Simulation summary

crystal	case	method	remark	result
SiO2 (amorphous)	reaction Si-O + CH3OH → Si-OCH3 + H-O of one molecule with one Si-O bond, at one 1.62 Å bond picked for a low product, with the attacked Si bonded to 4 O, and the leaving O to 2 Si at an angle of 143° to the bond, in the product	r2SCAN+rVV10	a learned potential made the glass	Bader charge on the attacked Si atom 3.25 e; Bader effective charge of the departing O atom -1.46 e; Bader charge of the molecule-derived O -1.40 e; Bader charge of the transferred hydrogen 0.66 e
gaseous Al(O2CH)	name: (formato)aluminium	r2SCAN-D4//ωB97X-D3(BJ)	not checked against measurements; the ion is at best metastable	adiabatic electron affinity including structural rearrangement of the anion 0.29 eV; VDE (rearranged anion) 0.72 eV
second transition state in the aqueous cleavage of the Si-O bond of Si(CH3)2(OH)-OSi(OH)3 (a cluster model of a low-k organosilicate) by OH⁻	3 further explicit waters, etchant at 1 mol/L, associative path; at this point: Si-O breaks	B3LYP-D4/C-PCM	-	r(Si–O_leaving) 2.374 Å; imaginary frequency (absolute value) 130 cm-1
interstitial F in amorphous In-Ga-Zn oxide (In:Ga:Zn = 3:2:1)	at a site where it rests at charge -1 as a fluoride ion, with F bonded to In at 2.18 Å, In at 2.38 Å, Fermi level at the conduction band minimum, against ½F2	HISS	a learned potential made the glass; not checked against measurements; one site in one model	formation energy at charge -1 -3.42 eV